{"compound": "ZrTe", "space_group": "No. 187", "method": "LAK", "density of electronic states g(E) within roughly 0.2 eV on either side of the Fermi level [states/eV per atom]": 0.144}
{"compound": "Sc2InC", "space_group": "R-3m", "method": "HISS", "density of electronic states g(E) within roughly 0.2 eV on either side of the Fermi level [states/eV per atom]": 0.173, "average v_F [10⁵ m/s]": 7.503}
{"compound": "HfSb2", "space_group": "No. 139", "method": "optB88-vdW", "density of electronic states g(E) within roughly 0.2 eV on either side of the Fermi level [states/eV per atom]": 0.433, "average v_F [10⁵ m/s]": 8.120, "Drude ħω_p (rms average over x, y and z) [eV]": 6.455, "Drude ħω_p (ab-plane component) [eV]": 6.332, "c-axis Drude plasma frequency [eV]": 6.693, "ρ_0λ averaged over transport directions [10⁻¹⁶ Ω m²]": 11.65}
{"compound": "Pb2SiGe3", "space_group": "Imm2", "method": "rev-vdW-DF2", "density of electronic states g(E) within roughly 0.2 eV on either side of the Fermi level [states/eV per atom]": 0.230}
{"compound": "Ti2Ge", "space_group": "No. 139", "method": "r2SCAN", "density of electronic states g(E) within roughly 0.2 eV on either side of the Fermi level [states/eV per atom]": 0.943, "Drude ħω_p (rms average over x, y and z) [eV]": 3.805, "Drude ħω_p (ab-plane component) [eV]": 4.043, "c-axis Drude plasma frequency [eV]": 3.278, "ρ_0λ averaged over transport directions [10⁻¹⁶ Ω m²]": 10.39, "ρ_0λ within the basal plane [10⁻¹⁶ Ω m²]": 9.313}
{"compound": "Ba2ZnGe", "space_group": "Fm-3m", "system": "on the lattice of Ba2ZnSn", "method": "PBEsol", "density of electronic states g(E) within roughly 0.2 eV on either side of the Fermi level [states/eV per atom]": 0.144}
{"compound": "Zr3Ta2AlC2", "space_group": "No. 156", "method": "PBEsol", "density of electronic states g(E) within roughly 0.2 eV on either side of the Fermi level [states/eV per atom]": 0.641}
{"compound": "NiAl2", "space_group": "No. 189", "method": "LAK", "density of electronic states g(E) within roughly 0.2 eV on either side of the Fermi level [states/eV per atom]": 0.356}
{"compound": "ScTiFe4", "space_group": "No. 216", "method": "PBEsol", "remark": "doubtful", "density of electronic states g(E) within roughly 0.2 eV on either side of the Fermi level [states/eV per atom]": 0.901, "degree of spin polarisation around E_F [%]": 11.52, "VRH shear modulus G [GPa]": 78.24, "VRH Young's modulus [GPa]": 201.7, "elastic stiffness constant C11 [GPa]": 238.9, "elastic stiffness constant C12 [GPa]": 119.2}
{"compound": "CaPd2P2", "space_group": "No. 123", "method": "HSE06", "density of electronic states g(E) within roughly 0.2 eV on either side of the Fermi level [states/eV per atom]": 0.265, "VRH shear modulus G [GPa]": 45.93, "VRH Young's modulus [GPa]": 121.2, "elastic stiffness constant C11 [GPa]": 178.9, "elastic stiffness constant C12 [GPa]": 76.46, "elastic stiffness constant C13 [GPa]": 67.53}
{"compound": "VNb", "space_group": "No. 227", "system": "lattice parameters set to TaNb values", "method": "LDA", "density of electronic states g(E) within roughly 0.2 eV on either side of the Fermi level [states/eV per atom]": 1.901, "average v_F [10⁵ m/s]": 3.572}
{"compound": "ZrAu4", "space_group": "No. 87", "method": "LDA", "density of electronic states g(E) within roughly 0.2 eV on either side of the Fermi level [states/eV per atom]": 0.388}